compound & symmetry & theory & electron effective mass [m_e] \\
\hline
tetragonal Pb1 Se5 Sr4 & I4/m, no. 87 & GLLB-SC & 0.29 \\
orthorhombic ordered Ga₀.₅Al₀.₅BAs₂ & Amm2, no. 38 & rSCAN & 0.24 \\
trigonal Hf2 S1 Se5 Sn1 & P3m1, no. 156 & rVV10 & 0.45 \\
trigonal Br6 In1 Rb1 Zn1 & P312, no. 149 & HSE06 & 0.52 \\
BaMgSe2 & Pmmn & r2SCAN+SOC & 0.49 \\
tetragonal Al2 As2 In1 P1 & I-4m2, no. 119 & PBEsol & 0.11 \\
tetragonal ordered Ba₀.₇₅Ca₀.₂₅S & P4/mmm, no. 123 & r²SCAN & 0.46 \\
rhombohedral Gd1 Li1 O2 & R-3m, no. 166 & HSE12s & 0.50 \\